Relaxed structures from a DFT study of Mn on Al's site at the As core of the 30° Shockley partial in AlAs (F-43m)

They can include metastable forms and reference structures, such as a clean host or a free molecule. Learned potentials proposed many of the starting structures, and made any amorphous part.

The defect in the dipole's cell (Al287As288Mn, charge -2, net moment 4 μB), relaxed in r2SCAN:
576
Lattice="21.4726 -19.6914 0.9582 20.3661 19.6914 -0.876 0 0 16.0645" pbc="T T T"
As 12.519 9.421 -0.382
Al 14.853 10.23 -0.257
Al 28.781 10.258 -0.312
As 17.219 6.139 -0.213
As 24.193 6.136 -0.177
Al 19.542 6.95 -0.177
Al 26.505 6.956 -0.231
As 19.519 9.409 -0.187
As 26.476 9.412 -0.231
Al 21.84 10.226 -0.18
As 14.878 12.694 -0.227
Al 24.161 13.507 -0.172
Al 24.26 3.679 -0.123
As 21.843 12.684 -0.14
Al 17.211 13.508 -0.148
As 17.269 15.967 -0.054
As 24.187 15.961 -0.092
Al 19.601 16.804 -0.024
Al 12.983 -2.89 0.216
Al 26.908 -2.864 0.218
Al 10.73 -6.198 0.431
As 10.713 -3.761 0.39
As 31.693 -3.599 0.368
Al 31.673 -6.085 0.47
As 8.413 -6.994 0.6
Al 6.123 -2.866 0.726
Al 34.048 -2.821 0.829
As 6.125 -0.409 0.928
Al 3.898 0.454 0.974
As 41.242 -0.425 1.103
Al 38.956 0.41 1.15
As 34.214 -0.378 1.233
As 4.255 2.894 1.225
Al 6.659 3.641 1.286
As 6.667 6.122 1.388
Al 34.547 3.75 1.484
As 34.59 6.199 1.522
Al 9.01 6.923 1.542
As 9.355 -0.516 1.605
As 32.239 3.021 1.637
Al 11.349 10.262 1.604
As 11.428 2.822 1.656
As 13.707 6.134 1.7
Al 29.959 7.022 1.659
As 29.942 9.467 1.679
Al 13.745 3.666 1.772
Al 27.726 3.689 1.827
As 20.711 6.133 1.838
As 27.668 6.15 1.771
Al 16.035 6.949 1.783
Al 23.028 6.951 1.831
As 16.026 9.413 1.763
As 23 9.408 1.824
Al 18.354 10.228 1.82
Al 25.315 10.231 1.785
As 25.308 12.683 1.822
As 30.084 -0.429 1.916
Al 11.586 0.368 1.941
As 18.456 2.862 1.878
As 25.423 2.861 1.89
Al 20.773 3.675 1.894
As 18.371 12.689 1.86
Al 20.697 13.513 1.879
Al 23.074 16.812 1.946
As 16.276 -0.411 2.038
As 23.257 -0.422 2.032
Al 18.582 0.406 2.019
Al 25.562 0.404 1.999
As 20.748 15.972 1.969
As 18.753 -16.817 2.216
Al 21.071 -15.987 2.185
Al 21.142 -6.149 2.243
As 21.082 -3.692 2.17
Al 16.414 -2.866 2.174
Al 23.397 -2.877 2.175
As 21.146 -13.525 2.254
Al 16.532 -12.688 2.311
Al 23.473 -12.709 2.266
As 16.536 -10.233 2.33
As 23.496 -10.246 2.284
Al 18.85 -9.42 2.284
Al 25.826 -9.437 2.329
As 18.826 -6.963 2.259
As 25.816 -6.974 2.292
Al 14.172 -6.14 2.321
As 14.115 -3.687 2.252
As 28.101 -3.691 2.266
Al 9.509 -2.843 2.349
Al 30.423 -2.832 2.304
Al 32.215 0.669 2.305
Al 11.889 -9.408 2.449
Al 28.144 -6.151 2.362
As 30.5 -10.282 2.463
As 11.864 -6.954 2.46
As 32.842 -6.946 2.511
Al 7.249 -6.175 2.62
Al 35.186 -6.16 2.729
As 7.248 -3.735 2.687
As 35.24 -3.699 2.82
Al 37.595 -2.888 2.922
Al 7.475 0.392 2.869
As 2.834 -0.416 3.004
As 37.811 -0.434 3.139
Al 0.549 0.418 3.053
Al 35.514 0.369 3.228
As 7.806 2.824 3.333
As 35.666 2.851 3.449
Al 33.431 7.023 3.539
Al 10.18 3.585 3.607
As 10.181 6.078 3.584
As 12.516 9.416 3.636
Al 31.147 3.832 3.676
As 31.106 6.266 3.663
Al 12.508 6.935 3.686
Al 28.783 10.271 3.702
As 14.942 2.859 3.814
As 28.892 2.863 3.823
As 17.214 6.133 3.805
As 24.195 6.138 3.837
Al 19.538 6.948 3.84
Al 26.506 6.968 3.783
As 19.521 9.409 3.829
As 26.477 9.424 3.784
Al 14.85 10.232 3.76
Al 21.842 10.231 3.837
As 14.874 12.7 3.791
Al 24.173 13.519 3.849
As 21.946 2.857 3.912
Al 17.266 3.672 3.869
Al 24.254 3.679 3.89
As 21.854 12.69 3.877
Al 17.209 13.511 3.871
As 24.216 15.978 3.93
As 12.72 -0.414 4.048
As 19.771 -0.418 4.029
As 26.695 -0.422 4.037
Al 15.043 0.402 4.012
Al 22.076 0.4 4.02
Al 28.997 0.385 3.959
As 17.268 15.972 3.97
Al 19.604 16.805 3.994
As 22.225 -16.81 4.182
Al 17.602 -15.997 4.239
Al 24.565 -15.985 4.193
As 17.59 -3.689 4.185
As 24.581 -3.7 4.203
Al 12.918 -2.859 4.246
Al 19.898 -2.873 4.16
Al 26.901 -2.87 4.24
As 17.675 -13.532 4.302
As 24.634 -13.522 4.276
Al 19.991 -12.709 4.269
Al 26.976 -12.722 4.338
As 27.002 -10.25 4.349
As 20.009 -10.247 4.287
Al 15.372 -9.412 4.342
Al 22.33 -9.431 4.288
As 15.343 -6.96 4.32
As 22.313 -6.971 4.259
Al 24.637 -6.158 4.286
Al 17.653 -6.144 4.261
As 13.06 -10.219 4.433
Al 29.337 -9.431 4.448
As 29.348 -6.951 4.395
As 10.607 -3.617 4.44
As 31.707 -3.59 4.381
Al 10.683 -6.087 4.462
Al 31.678 -6.081 4.485
As 8.399 -6.974 4.614
Al 6.171 -2.873 4.748
Al 34.085 -2.852 4.834
As 6.365 -0.418 4.924
Al 32.281 0.669 4.894
Al 4.069 0.417 4.993
As 41.226 -0.422 5.127
Al 38.929 0.41 5.184
As 4.256 2.879 5.238
As 34.416 -0.444 5.27
Al 6.614 3.675 5.318
As 6.663 6.145 5.399
Al 34.57 3.755 5.475
As 34.598 6.202 5.517
Al 9.009 6.927 5.563
Al 11.349 10.262 5.621
As 11.403 2.798 5.68
As 32.28 3.001 5.654
As 13.699 6.122 5.72
Al 29.954 7.031 5.687
As 29.939 9.473 5.697
Al 13.728 3.651 5.793
Al 27.717 3.692 5.814
As 27.664 6.153 5.782
Al 16.029 6.943 5.798
Al 23.028 6.951 5.845
As 16.023 9.408 5.777
As 23.001 9.409 5.841
Al 18.352 10.225 5.834
Al 25.316 10.233 5.804
As 25.312 12.687 5.845
As 18.457 2.86 5.893
As 25.416 2.861 5.9
Al 20.774 3.674 5.91
As 20.711 6.133 5.854
As 18.374 12.686 5.873
Al 20.7 13.512 5.894
As 16.279 -0.416 6.018
As 23.238 -0.427 6.042
As 30.275 -0.364 5.959
Al 18.585 0.403 6.013
Al 25.531 0.403 6.022
As 20.758 15.972 5.982
Al 23.085 16.813 5.964
Al 11.58 0.354 6.116
As 18.749 -16.817 6.233
Al 21.072 -15.99 6.2
As 14.107 -3.695 6.246
As 21.078 -3.696 6.178
Al 16.406 -2.869 6.178
Al 23.393 -2.881 6.188
As 21.146 -13.527 6.271
Al 16.538 -12.687 6.32
Al 23.474 -12.707 6.284
As 16.538 -10.233 6.337
As 23.498 -10.244 6.301
Al 18.851 -9.421 6.296
Al 25.83 -9.432 6.347
As 18.826 -6.965 6.267
As 25.825 -6.966 6.309
Al 21.14 -6.152 6.256
Al 14.17 -6.145 6.327
As 28.125 -3.67 6.278
Al 30.452 -2.795 6.316
Al 11.887 -9.409 6.445
As 11.859 -6.956 6.438
Al 28.154 -6.136 6.378
As 30.5 -10.28 6.48
As 32.84 -6.946 6.528
Al 9.554 -2.842 6.587
Al 7.255 -6.169 6.651
As 7.267 -3.728 6.735
Al 35.183 -6.159 6.755
As 35.23 -3.697 6.86
Al 37.584 -2.879 6.945
As 2.886 -0.414 6.99
Al 0.59 0.415 7.045
Al 7.49 0.406 6.999
As 9.652 -0.528 7.249
As 37.769 -0.42 7.188
Al 35.469 0.435 7.31
As 7.77 2.857 7.342
As 35.665 2.895 7.474
Al 33.432 6.995 7.54
Al 10.156 3.577 7.622
As 10.175 6.073 7.604
Al 31.121 3.762 7.665
As 31.114 6.211 7.665
Al 12.503 6.929 7.704
As 12.515 9.412 7.652
Al 28.778 10.256 7.72
As 14.954 2.846 7.828
As 28.854 2.884 7.828
As 17.215 6.135 7.82
Al 26.504 6.955 7.8
As 19.518 9.409 7.845
As 26.474 9.41 7.8
Al 14.85 10.224 7.776
As 14.879 12.69 7.805
Al 29.025 0.434 7.91
As 21.952 2.856 7.927
Al 17.27 3.675 7.883
Al 24.26 3.678 7.906
As 24.193 6.135 7.853
Al 19.539 6.949 7.855
Al 21.84 10.229 7.853
As 21.848 12.688 7.895
Al 17.213 13.508 7.883
Al 24.167 13.514 7.869
As 19.78 -0.419 8.03
As 26.725 -0.414 8.024
Al 22.079 0.399 8.034
As 17.278 15.968 7.977
As 24.204 15.972 7.957
Al 19.613 16.804 8.005
As 12.905 -0.445 8.104
Al 15.173 0.391 8.054
As 22.23 -16.812 8.196
Al 24.567 -15.994 8.212
As 17.596 -3.696 8.185
As 24.585 -3.696 8.216
Al 19.902 -2.874 8.169
Al 26.907 -2.864 8.248
Al 17.612 -15.988 8.26
As 17.675 -13.525 8.319
As 24.635 -13.529 8.291
Al 19.993 -12.707 8.286
As 20.009 -10.245 8.303
Al 22.331 -9.429 8.306
As 15.347 -6.975 8.321
As 22.314 -6.969 8.274
Al 17.655 -6.151 8.269
Al 24.639 -6.156 8.302
Al 12.979 -2.894 8.284
Al 26.975 -12.724 8.362
As 27 -10.252 8.369
As 13.061 -10.249 8.424
Al 15.371 -9.427 8.35
As 29.344 -6.953 8.412
As 31.693 -3.598 8.4
Al 29.335 -9.433 8.466
Al 10.734 -6.215 8.505
Al 31.673 -6.084 8.503
As 10.714 -3.789 8.52
As 8.409 -6.997 8.633
Al 6.154 -2.875 8.776
Al 34.048 -2.82 8.86
As 6.28 -0.415 8.993
Al 4.007 0.416 9.048
As 41.277 -0.424 9.127
Al 38.981 0.41 9.178
As 34.209 -0.375 9.261
As 4.244 2.877 9.267
Al 6.606 3.669 9.353
As 6.659 6.139 9.428
Al 34.546 3.751 9.509
As 34.586 6.2 9.54
Al 9.006 6.923 9.583
Al 11.347 10.261 9.636
As 11.391 2.764 9.687
As 32.237 3.022 9.666
As 13.694 6.105 9.733
Al 29.956 7.007 9.688
As 29.943 9.448 9.705
Al 13.728 3.628 9.802
As 27.664 6.141 9.801
Al 16.024 6.936 9.814
As 16.019 9.402 9.795
Al 25.312 10.219 9.818
As 30.079 -0.43 9.947
As 18.47 2.862 9.905
As 25.421 2.857 9.92
Al 20.781 3.678 9.923
Al 27.724 3.682 9.857
As 20.713 6.134 9.868
Al 23.029 6.949 9.862
As 22.996 9.404 9.856
Al 18.348 10.222 9.851
As 18.367 12.685 9.892
As 25.302 12.669 9.861
Al 20.693 13.51 9.913
As 16.381 -0.428 10.047
Al 18.652 0.408 10.038
Al 25.559 0.4 10.028
As 20.745 15.97 10.004
Al 23.071 16.809 9.988
As 23.254 -0.423 10.056
Al 11.618 0.316 10.069
As 18.761 -16.817 10.249
Al 21.082 -15.992 10.22
As 21.08 -3.692 10.192
Al 16.453 -2.883 10.199
Al 23.396 -2.878 10.202
As 21.148 -13.529 10.288
Al 16.53 -12.69 10.338
Al 23.477 -12.715 10.304
As 23.495 -10.251 10.319
Al 18.847 -9.421 10.311
As 18.824 -6.964 10.282
As 25.815 -6.978 10.328
Al 14.199 -6.181 10.346
Al 21.139 -6.15 10.271
As 14.168 -3.732 10.268
As 28.098 -3.692 10.298
Al 30.42 -2.832 10.335
Al 32.21 0.67 10.334
As 16.533 -10.235 10.354
Al 25.827 -9.443 10.369
Al 28.142 -6.152 10.396
As 30.498 -10.283 10.498
Al 11.911 -9.488 10.461
As 11.915 -7.062 10.46
As 32.841 -6.948 10.542
Al 9.568 -3.05 10.58
Al 7.249 -6.214 10.663
As 7.246 -3.778 10.747
Al 35.184 -6.161 10.76
As 35.239 -3.699 10.85
Al 37.594 -2.888 10.949
As 2.87 -0.421 11.055
Al 0.574 0.413 11.087
Al 7.361 0.385 11.093
As 9.559 -0.645 11.152
As 37.809 -0.432 11.156
Al 35.511 0.373 11.253
As 7.78 2.823 11.372
As 35.663 2.856 11.479
Al 10.175 3.563 11.643
As 10.176 6.061 11.618
Al 33.436 6.998 11.572
Al 31.144 3.826 11.708
As 31.104 6.258 11.695
Al 12.503 6.926 11.715
As 12.513 9.409 11.666
Al 28.781 10.232 11.736
As 14.967 2.852 11.84
As 17.22 6.136 11.834
Al 26.504 6.954 11.815
As 26.472 9.405 11.816
Al 14.846 10.228 11.791
As 14.869 12.696 11.822
As 21.95 2.856 11.943
As 28.888 2.859 11.855
Al 17.283 3.678 11.894
Al 24.256 3.676 11.922
As 24.193 6.132 11.869
Al 19.542 6.949 11.87
As 19.518 9.407 11.861
Al 21.839 10.224 11.87
As 21.843 12.68 11.911
Al 17.203 13.508 11.901
Al 24.162 13.501 11.885
As 12.985 -0.464 12.023
Al 15.229 0.401 12.028
Al 28.991 0.381 11.992
As 17.256 15.969 12
As 24.189 15.954 11.972
Al 19.589 16.803 12.023
As 19.799 -0.418 12.069
As 26.688 -0.423 12.071
Al 22.094 0.4 12.056
As 22.23 -16.814 12.223
Al 24.573 -15.999 12.249
As 17.614 -3.697 12.219
As 24.576 -3.699 12.236
Al 19.916 -2.874 12.193
Al 17.6 -15.995 12.269
As 17.669 -13.529 12.333
As 24.636 -13.533 12.315
Al 19.987 -12.707 12.3
As 20.003 -10.245 12.319
Al 22.325 -9.43 12.32
As 22.308 -6.969 12.29
Al 17.665 -6.152 12.295
Al 24.633 -6.158 12.319
Al 13.018 -2.919 12.275
Al 26.897 -2.871 12.272
Al 26.98 -12.741 12.398
As 27.003 -10.263 12.392
Al 15.377 -9.429 12.375
As 15.36 -6.979 12.355
As 29.346 -6.952 12.427
As 31.705 -3.591 12.412
As 13.071 -10.254 12.468
Al 29.335 -9.434 12.484
Al 10.759 -6.324 12.491
Al 31.675 -6.082 12.517
As 10.792 -3.921 12.471
As 8.411 -7.02 12.649
Al 6.136 -2.904 12.785
Al 34.083 -2.852 12.863
Al 32.279 0.668 12.923
As 6.297 -0.478 13.131
As 41.204 -0.423 13.139
Al 4.03 0.405 13.109
Al 38.913 0.412 13.204
As 34.415 -0.443 13.297
As 4.268 2.866 13.294
Al 6.656 3.603 13.429
Al 34.568 3.755 13.512
As 6.672 6.095 13.455
As 34.595 6.202 13.564
Al 9.007 6.917 13.6
As 9.659 -0.651 13.691
As 11.439 2.81 13.71
As 32.279 2.999 13.688
As 13.71 6.134 13.746
Al 29.953 7.016 13.723
As 29.943 9.455 13.735
Al 11.346 10.259 13.651
Al 13.756 3.668 13.814
Al 27.716 3.687 13.848
As 27.662 6.146 13.817
Al 16.037 6.949 13.828
As 16.024 9.411 13.808
Al 25.317 10.223 13.835
As 18.467 2.863 13.924
As 25.414 2.859 13.935
Al 20.781 3.677 13.942
As 20.714 6.134 13.886
Al 23.031 6.95 13.878
As 23.001 9.406 13.873
Al 18.352 10.224 13.867
As 18.366 12.684 13.905
As 25.314 12.676 13.874
Al 20.689 13.506 13.926
As 30.273 -0.364 13.991
Al 11.83 0.377 13.986
As 20.731 15.963 14.013
Al 23.049 16.802 13.996
As 16.345 -0.419 14.078
As 23.236 -0.426 14.089
Al 18.632 0.408 14.064
Al 25.531 0.401 14.061
Al 21.066 -15.987 14.233
As 21.079 -3.694 14.22
Al 16.451 -2.875 14.22
Al 23.393 -2.879 14.225
As 18.742 -16.816 14.265
As 21.142 -13.525 14.301
Al 23.47 -12.706 14.316
As 23.495 -10.242 14.332
Al 18.849 -9.42 14.333
As 18.825 -6.964 14.309
As 25.823 -6.966 14.342
Al 21.14 -6.15 14.293
As 14.163 -3.719 14.295
As 28.123 -3.67 14.311
Al 30.451 -2.796 14.348
Al 16.535 -12.686 14.357
As 16.535 -10.233 14.38
Al 25.828 -9.433 14.381
Al 14.195 -6.172 14.367
Al 28.152 -6.136 14.41
Al 9.602 -3.024 14.408
As 30.499 -10.288 14.511
Al 11.909 -9.476 14.5
As 11.909 -7.045 14.507
As 32.838 -6.949 14.559
Al 7.261 -6.191 14.678
Al 35.18 -6.161 14.786
As 7.275 -3.748 14.755
As 35.225 -3.698 14.891
Al 37.578 -2.88 14.977
As 2.776 -0.427 15.029
Al 0.514 0.425 15.074
As 37.762 -0.42 15.215
Mn 7.798 0.123 15.222
Al 35.464 0.434 15.34
As 7.861 2.72 15.419
As 35.661 2.894 15.51
As 10.194 6.083 15.63
Al 33.433 6.998 15.595
Al 10.171 3.59 15.663
Al 31.122 3.762 15.702
As 31.115 6.211 15.705
Al 12.514 6.942 15.731
Al 29.028 0.434 15.945
As 14.958 2.862 15.858
As 28.855 2.884 15.863
Al 17.277 3.679 15.913
As 21.95 2.857 15.964
As 12.871 -0.437 16.077
As 19.773 -0.417 16.099
As 26.727 -0.413 16.061
Al 15.149 0.408 16.052
Al 22.075 0.401 16.084
As 22.219 -16.807 16.23
Al 24.563 -15.988 16.246
As 17.599 -3.691 16.246
Al 19.904 -2.872 16.216
Al 17.606 -15.987 16.293
As 24.632 -13.524 16.321
Al 19.99 -12.705 16.318
As 20.008 -10.243 16.337
Al 22.329 -9.427 16.337
As 22.314 -6.967 16.308
Al 24.638 -6.153 16.334
Al 17.656 -6.147 16.316
As 24.585 -3.693 16.251
As 17.673 -13.524 16.354
Al 26.979 -12.733 16.395
As 27.001 -10.258 16.399
Al 15.371 -9.422 16.398
As 15.347 -6.968 16.382
As 29.344 -6.955 16.443
As 13.062 -10.246 16.504
Al 29.335 -9.435 16.496
